When cesium sodium chloride (CsNaCl2) [Fm-3m, cubic] is calculated with DFT-HSE06, the theoretical least direct gap is 5.63 eV.
When gadolinium vanadium tungsten oxide (GdVWO6) [P2_1, monoclinic] is calculated with DFT-r2SCAN, the largest atomic moment is 6.86 μB, the magnetisation is 0.00 T and the lead of parallel spins over the best other order is -10 meV per magnetic atom.
We ran DFT-PBEsol on rubidium nickel manganese bromide (Rb2NiMnBr6) [Fm-3m, cubic] (compare: mixture) and found that its volume in PBEsol is 26.82 Å³ per atom, its formation energy in PBEsol is -1.009 eV per atom and its largest moment on an atom in PBEsol is 4.02 μB.
We ran r2SCAN+U on potassium vanadium bromide (K3VBr5) [P6_3/mcm, hexagonal] and found that its magnetic moment is 0.00 μB per atom.